{"compound": "SnS-structured monolayer SnGeSeTe with Ge and Te uppermost and Sn and Se lowermost", "system": "coherent polarization switching at fixed lattice, s = path length over all atoms", "method": "r2SCAN+rVV10", "remark": "not checked against measurements", "energy at s = 0.09 Å relative to the initial state [meV per 4-atom cell]": 8.5, "energy at s = 0.18 Å relative to the initial state [meV per 4-atom cell]": 32.5, "energy at s = 0.29 Å relative to the initial state [meV per 4-atom cell]": 61.4, "energy at s = 0.36 Å relative to the initial state [meV per 4-atom cell]": 77.5, "energy at s = 0.48 Å relative to the initial state [meV per 4-atom cell]": 85.5}